Calculated properties

| Compound | Space group | Case | Functional | Remark | E_f [eV] |
|---|---|---|---|---|---|
| YScTl2Te4 | P2/m | neutral Tl-on-Y antisite, 32-atom cell, from the pure elements | PET-OMat-S (machine-learned potential) | - | 3.7 |
| zinc-blende InAs | F-43m | neutral indium-site vacancy, In-rich case, periodic cell with 32 atoms | r²SCAN | - | 4.0 |
| Sr2MgAg4Ga3 | P-4m2 | neutral gallium-site vacancy (4-fold site), 30-atom host supercell, chemical potentials taken from the elemental phases | HSE | doubtful: it includes the strain energy of another functional's geometry | 1.3 |
| Cu4ZnAl3 | Pmma | neutral zinc-on-copper antisite (site 2 of 2), 32-atom host supercell, chemical potentials taken from the elemental phases | r²SCAN | - | 0.8 |
| Mo9Pt2Ag | P2/m | neutral platinum-on-molybdenum antisite (site 1 of 4), 24-atom host supercell, chemical potentials taken from the elemental phases | r²SCAN+D3(BJ) | - | -0.7 |
| Ti8Sn | I4/mmm | neutral tin-on-titanium antisite (next to 1 Sn and 11 Ti), Ti-rich case, periodic cell with 27 atoms | PET-MAD-S 1.6 (machine-learned potential) | - | 0.3 |
| Au15AgIn4 | P4/mmm | neutral gold-on-indium antisite (site 1 of 2), 40-atom host supercell, chemical potentials taken from the elemental phases | BEEF-vdW | doubtful: it includes the strain energy of another functional's geometry | 0.1 |
| MoCoGa | I4mm | neutral gallium-site vacancy, 27-atom host supercell, chemical potentials taken from the elemental phases | SevenNet-l3i5 (machine-learned potential) | doubtful: it relaxed to a cell whose proportions differ from the given one's by over 8% | 1.9 |
| NbAlC | P4/nmm | neutral Nb vacancy, 48-atom cell, from the pure elements | GGA-PBEsol | doubtful | 3.9 |
| Hf3Ti7Ga3Sb3 | P-62m | neutral Sb-on-Hf antisite, 32-atom cell, from the pure elements | r²SCAN | - | 2.6 |
| Sr3YPt8 | Cm | neutral platinum-site vacancy (site 1 of 4), 36-atom host supercell, chemical potentials taken from the elemental phases | r²SCAN | - | 2.3 |
| La3CdAlS7 | P63 | neutral lithium interstitial, 24-atom host supercell, chemical potentials taken from the elemental phases | GGA-PBEsol | - | 0.1 |
| Hf6PtSn | Pm-3 | neutral platinum-site vacancy, 32-atom host supercell, chemical potentials taken from the elemental phases | r²SCAN+SOC | doubtful: it includes the strain energy of another functional's geometry | 5.4 |
| Zr4InTe8 | R-3m | neutral nitrogen interstitial, 26-atom host supercell, chemical potentials taken from the elemental phases | r²SCAN+SOC | doubtful: it includes the strain energy of another functional's geometry | -0.2 |
| PdAu14In | Amm2 | neutral gold-site vacancy (site 4 of 7), 32-atom host supercell, chemical potentials taken from the elemental phases | MACE-MPA-0 (machine-learned potential) | - | 0.3 |
| MgSn4ZnO6 | - | neutral Mg-on-Sn antisite (site 3 of 4) in a sheet, 36-atom cell, from the pure elements | r²SCAN | - | -2.3 |
| Mg5RhCu4 | P4/mmm | neutral magnesium-on-copper antisite (14-fold site), 40-atom host supercell, chemical potentials taken from the elemental phases | GGA-PBEsol | - | 0.4 |
| ScIn2AlN4 | R-3m | neutral O interstitial, 32-atom cell, from the pure elements | HSE | doubtful: it includes the strain energy of another functional's geometry | 0.4 |
| Ti5Pt4Pd | P4/mmm | neutral Pd-on-Pt antisite (site 1 of 2), 40-atom cell, from the pure elements | GGA-PBEsol | - | 0.7 |
| InCu3Ga4O8 | Pmm2 | neutral copper-site vacancy (site 1 of 3), 32-atom host supercell, chemical potentials taken from the elemental phases | r²SCAN+D3(BJ) | - | 1.2 |
| SrCa2Ir | Cmcm | neutral strontium-on-calcium antisite, 24-atom host supercell, chemical potentials taken from the elemental phases | SOGGA11 | doubtful: it includes the strain energy of another functional's geometry | 0.5 |
| CaLa2SbN | P4/mmm | neutral lanthanum-site vacancy, 30-atom host supercell, chemical potentials taken from the elemental phases | MACE-MPA-0 (machine-learned potential) | - | 0.5 |
| Be2H3BO5 | P1 | neutral H vacancy (site 1 of 3), 33-atom cell, from the pure elements | LDA | doubtful: it includes the strain energy of another functional's geometry | 3.8 |
| SrAu4Zn6 | P-6m2 | neutral zinc-on-gold antisite (8-fold site), 33-atom host supercell, chemical potentials taken from the elemental phases | vdW-DF-cx | doubtful: it includes the strain energy of another functional's geometry | 0.6 |
| BaPt2P2 | I4/mmm | neutral barium-site vacancy, 25-atom host supercell, chemical potentials taken from the elemental phases | r²SCAN | - | 4.0 |
| Mg7TiH16 | Fm-3m | neutral titanium self-interstitial, 24-atom host supercell, chemical potentials taken from the elemental phases | LDA | doubtful: it includes the strain energy of another functional's geometry | 0.0 |
| CdZn5S5Se | Cm | neutral sulfur-site vacancy (site 1 of 5), 36-atom host supercell, chemical potentials taken from the elemental phases | GGA-PBEsol | - | 3.0 |
| Mg2Ir5B2As | P4/mbm | neutral arsenic-on-magnesium antisite, 40-atom host supercell, chemical potentials taken from the elemental phases | HSE | doubtful: it includes the strain energy of another functional's geometry | 3.1 |
| GaAl2BAs4 | R3m | neutral arsenic-on-aluminum antisite (site 2 of 2), 32-atom host supercell, chemical potentials taken from the elemental phases | LDA | doubtful: it includes the strain energy of another functional's geometry | 2.2 |
| CsKCd2Sb2 | P-3m1 | neutral antimony-site vacancy, 24-atom host supercell, chemical potentials taken from the elemental phases | revTPSS | doubtful: it includes the strain energy of another functional's geometry | 2.2 |
| Hf7TaC6N2 | Cm | neutral hafnium-site vacancy (site 6 of 7), 48-atom host supercell, chemical potentials taken from the elemental phases | r²SCAN | - | 7.8 |
| PtPd2Te3Se3 | - | neutral palladium-on-tellurium antisite in a sheet, 36-atom host supercell, chemical potentials taken from the elemental phases | LDA | doubtful: it includes the strain energy of another functional's geometry | 1.6 |